Computed values

Pd2NiAu(11-20) surface (space group R-3m), thickness t = 8.3 Å by HSE06 hybrid DFT (remark: doubtful: the cells may be in different spin or electronic states, so their differences needn't come from the stated change) -> net moment 0.43 μB/atom
Mn2NiAl3(110) surface (space group P4/mmm), thickness t = 7.8 Å by DFT-LDA -> net moment 0.90 μB/atom
Rh4Co(001) surface (space group C2/m), thickness t = 16.8 Å by r2SCAN meta-GGA -> net moment 0.81 μB/atom
Hf3SiN, (110) thin film, ~10 Å thick, indexed on the ordered crystal's axes, outermost Hf replaced by Ti by r2SCAN meta-GGA -> net moment 0.23 μB/atom
BaFeRhP2(100) surface (space group I-4m2), thickness t = 5.8 Å by DFT (PBEsol) -> net moment 0.24 μB/atom
Cs2NaFeCl6 double perovskite(110) surface (space group Fm-3m), thickness t = 14.5 Å by HISS -> net moment 0.50 μB/atom
Mn2As (space group F-43m) by mBEEF -> net moment 1.09 μB/atom
PrMnGe (space group P4/nmm) by HSE06 hybrid DFT -> net moment 2.23 μB/atom
CrIrGa2 (space group Fm-3m) by r2SCAN meta-GGA -> net moment 0.82 μB/atom
TlMnCl3(010) surface (space group Pnma), thickness t = 7.5 Å by DFT (PBEsol) -> net moment 1.00 μB/atom
MoCoGa(100) surface (space group I4mm), thickness t = 11.0 Å by DFT (PBEsol) -> net moment 0.14 μB/atom
GdSI (space group Pmmn), nanosheet, thickness of 2 layers by r²SCAN+D3(BJ) -> net moment 2.33 μB/atom
Fe2Rh2Pt5(001) surface (space group Fmmm), thickness t = 11.5 Å by DFT (PBEsol) -> net moment 0.92 μB/atom
RuCoPbO6 (space group P312) by DFT (PBEsol) -> net moment 0.11 μB/atom
KMnSb (space group P4/nmm) by r2SCAN meta-GGA (remark: not the ground state) -> net moment 1.55 μB/atom
CrAsTe(100) surface (space group Pca21), thickness t = 6.3 Å by r2SCAN meta-GGA -> net moment 1.00 μB/atom